DFT results

[DFT (PBEsol)] Sc2SbSe (space group Pmmn, No. 59): electronic density of states near the Fermi level (within about 0.2 eV) = 0.501 states/eV per atom, shear modulus (VRH average) = 46.23 GPa, VRH Young's modulus = 115.7 GPa, VRH Poisson's ratio = 0.251, speed of sound (longitudinal, polycrystalline) = 5.097 km s⁻¹, vt (polycrystal) = 2.940 km s⁻¹